Q: What does MACE-MPA-0 (machine-learned potential) give for FeNNi₂Pd (P4/mmm, #123)?
A: The stiffness matrix element C44 is 82.33 GPa, the VRH Poisson's ratio is 0.314, the longitudinal sound speed in the polycrystalline material is 5.606 km s⁻¹, the transverse sound velocity vt of the polycrystalline aggregate is 2.918 km s⁻¹ and the Debye temperature from elastic constants is 436.9 K.

Task: estimate the MS-PBEl result for Au₂Ga₂Sr (P4/nmm, #129) (under 2 GPa pressure).
Answer: density of states within about 0.2 eV of the Fermi energy 0.418 states/eV per atom